Computed values

We ran SG4 on CdGa4Sb4Te (space group Cm) and found that its volume is 29.5 Å³/atom.

We ran r2SCAN+rVV10 on Pb4SnS5 (space group C2/m) and found that its volume is 25.8 Å³/atom.

We ran HISS on Ti2NiPtGe2 (space group P-4m2) and found that its volume is 15.9 Å³/atom.

We ran PET-OMat-S (machine-learned potential) on Y5Bi4S (space group I4/m) and found that its volume is 29.7 Å³/atom.

When Ba2IrAl (space group R3m) is calculated with DFT-HSE06, the volume is 37.3 Å³/atom.

When Ga6Al4As5P3Sb2 (space group C2) is calculated with DFT-r2SCAN, the volume is 23.2 Å³/atom.

When Cs2ThIBr5 (space group I4mm) is calculated with DFT-HSE06, the volume is 44.1 Å³/atom.

We ran DFT-r2SCAN on Nb2WSi2 (space group P4/mbm) and found that its volume is 15.3 Å³/atom.

When LiMgBN2 (space group I-4m2) is calculated with DFT-HSE06, the volume is 12.6 Å³/atom.

We ran SevenNet-l3i5 (machine-learned potential) on Sr2CeAu6Ge6 (space group Fmmm) and found that its volume is 21.8 Å³/atom.

We ran rigid-ion Morse (force field) on Mg4SiGeO8 (space group F-43m) and found that its volume is 10.0 Å³/atom.

We ran SevenNet-l3i5 (machine-learned potential) on SiSn (space group P-3m1) and found that its volume is 28.0 Å³/atom.

When Ti3Ru2Pt (space group P4/mmm) is calculated with r2SCAN+rVV10+SOC, the volume is 14.7 Å³/atom.

When LuScO3 (space group Pnma) is calculated with DFT-PBEsol, the volume is 11.7 Å³/atom.

When AuAsTe (space group P21/c) is calculated with DFT-r2SCAN, the volume is 26.8 Å³/atom.

When Hf5NbRu4 (space group P4/mmm) is calculated with DFT-PBEsol, the volume is 17.1 Å³/atom.

We ran DFT-r2SCAN on Zr2Ta3Ir (space group P63/mmc) and found that its volume is 19.3 Å³/atom.

We ran rVV10 on Si2SeS (space group C2) and found that its volume is 25.1 Å³/atom.

We ran PET-OMAD-S (machine-learned potential) on Ca2PN3 (space group Cmce) and found that its volume is 12.4 Å³/atom.

We ran DFT-PBEsol on ScCuAlSn (space group Pmmm) and found that its volume is 17.4 Å³/atom.

We ran PET-OMat-S (machine-learned potential) on YAgS2 (space group P-421m) and found that its volume is 22.0 Å³/atom.

We ran DFT-PBEsol on RbScTe2 (space group R-3m) and found that its volume is 32.8 Å³/atom.

We ran DFT-r2SCAN on Mg2AlGa3O8 (space group R-3m) and found that its volume is 10.2 Å³/atom.

When Rb6TaNbSe6Te2 (space group Cm) is calculated with PET-OMAD-S+D3(BJ) (machine-learned potential), the volume is 33.8 Å³/atom.